* RuCo7Si8 [R3]: OFR2 density of electronic states g(E) within roughly 0.4 eV on either side of the Fermi level 0.542 states/eV per atom
* ordered Ge0.125Si0.875 [P2/c], neutral silicon vacancy (V_Si) (site 4 of 4), cell size N_atoms = 32: DFT-r2SCAN average outward displacement of the defect's nearest neighbors -0.243 Å, maximum displacement of a host atom from its unrelaxed position 0.410 Å
* Cr2CoGe [F-43m]: DFT-PBEsol (remark: doubtful) formation energy per atom 0.0 eV atom⁻¹
* As2S3 [C2/m]: vdW-DF-C09 computed electronic band gap 0.7 eV; vs experimental value: As2S3 (amorphous): optical gap 2.34 eV (optical absorption)
* MgNi2In [P4/mmm], neutral nickel vacancy (V_Ni), cell size N_atoms = 32: DFT-r2SCAN density of electronic states g(E) within roughly 0.4 eV on either side of the Fermi level 0.521 states/eV per atom
* Sc4AuZnGa2 [R-3m], cadmium-for-zinc substitution (Cd_Zn), on 1 of 4 sublattice sites: rev-vdW-DF2 density of electronic states g(E) within roughly 0.4 eV on either side of the Fermi level 0.751 states/eV per atom
* CaAl2Si2-type BaMg2As2, (11-20) face, thickness t = 8.9 Å: r²SCAN+rVV10 CBM depth below vacuum 2.5 eV
* SrHOBr [P6_3mc], (11-20) face, thickness t = 10.4 Å: DFT-HSE06 computed electronic band gap 5.5 eV
* Ba2Cu3O5 [Immm], (0 1 0) face, thickness t = 3.9 Å: DFT-PBEsol density of electronic states g(E) within roughly 0.2 eV on either side of the Fermi level 0.258 states/eV per atom
* Ta3W4Mo [P4/mmm], zirconium-for-tantalum substitution (Zr_Ta) (site 2 of 2), on 1 of 12 sublattice sites: DFT-r2SCAN density of electronic states g(E) within roughly 0.4 eV on either side of the Fermi level 0.577 states/eV per atom
* LaCrCl2F4 [I4/mmm]: DFT-HSE06 net magnetization 0.4 μ_B/atom
* Y4FeGa12 [Im-3m], neutral gallium vacancy (V_Ga) (5-fold site), cell size N_atoms = 34: DFT-r2SCAN (remark: doubtful) net spin magnetisation per cell 4.661 μB
* CuSbF6 [Fm-3m], titanium-for-antimony substitution (Ti_Sb), on 1 of 4 sublattice sites: DFT-r2SCAN substitution energy -6.3 eV
* Mg2GaIn3O8 [R3m]: MACE-MPA-0 (machine-learned potential) volume per atom 12 Å^3/atom
* ScZn3InO6 [R3m], neutral O vacancy (site 4 of 6), 33-atom cell, from the pure elements: SevenNet-l3i5 (machine-learned potential) ΔE_f 6.0 eV
* In3Ga3N4As2 [Cm], neutral gallium on the indium site (Ga_In) (next to 1 N), cell size N_atoms = 36: DFT-HSE06 density of electronic states g(E) within roughly 0.4 eV on either side of the Fermi level 0.051 states/eV per atom
* W2IrPt [P4/mmm]: HSE12s density of electronic states g(E) within roughly 0.2 eV on either side of the Fermi level 0.454 states/eV per atom, avg. Fermi velocity v_F 5.664 10⁵ m/s
* In8P7N [P3m1]: DFT-r2SCAN ΔH_mix relative to InN (P63mc) and InP (P63mc) 49.18 meV/atom
* Ti4Mo3 [C2/m], (100) surface, 9.5 Å film: PET-OMat-S (machine-learned potential) surface energy σ 2.4 J m-2
* CuC4N2H4Cl2, 2D sheet: HSEsol CBM depth below vacuum 3.8 eV
* Ta5WMo6 [Immm], (0 0 1) face, thickness t = 13.5 Å: HISS computed electronic band gap 0.0 eV
* RhAsS [Pca2_1], iridium-for-rhodium substitution (Ir_Rh), on 1 of 8 sublattice sites: DFT-PBEsol substitution energy 0.2 eV
* PtAu4 [I4/m]: EAM (force field) volume per atom 17 Å^3/atom
* SrCaAg2As2 [P-3m1], neutral As-on-Ag antisite, 24-atom cell: DFT-r2SCAN average outward displacement of the defect's nearest neighbors 0.113 Å, maximum displacement of a host atom from its unrelaxed position 0.161 Å
* MgBi4O8 [P-1], neutral bismuth vacancy (V_Bi) (site 1 of 3), 26 atoms per supercell, pure elements as reference: mBEEF (remark: doubtful: it includes the strain energy of another functional's geometry) ΔE_f 5.6 eV
* Sc6N5 [C2/m], (110) surface, 9.1 Å film: DFT-r2SCAN computed electronic band gap 0.0 eV
* Mg4HfSnO8 [F-43m], indium-for-tin substitution (In_Sn), on 1 of 4 sublattice sites: MS-PBEl (remark: doubtful: it includes the strain energy of another functional's geometry) substitution energy 2.5 eV
* Bi2Sb4S2Te7 [P3m1], neutral antimony on the sulfur site (Sb_S) (6-fold site), 45 atoms per supercell, pure elements as reference: MACE-MPA-0+D3(BJ) (machine-learned potential) ΔE_f 1.3 eV
* MgRuIrGe [F-43m], tin-for-magnesium substitution (Sn_Mg), on 1 of 8 sublattice sites: DFT (LDA) density of electronic states g(E) within roughly 0.4 eV on either side of the Fermi level 0.339 states/eV per atom
* Cu2C3S3 [P-1], boron-for-carbon substitution (B_C) (site 3 of 3), on 1 of 12 sublattice sites: DFT-HSE06 substitution energy 0.1 eV
* MgNiO3 [Pnma], (1 0 0) face, thickness t = 10.2 Å: DFT-HSE06 (remark: doubtful: this k-mesh is coarse for a metal) ionization energy 7.5 eV
* AgSn4Se5 [I4/m]: PET-OMAD-S (machine-learned potential) bulk modulus B 54 GPa